Simulation summary

Calculations on a neutral Sn vacancy defect in orthorhombic SrSn2O3 in Pcca (Sn-rich) with r²SCAN+rVV10 yield a formation energy before relaxation of 5.74 eV and a total moment difference (final − initial) of 2 Bohr magnetons.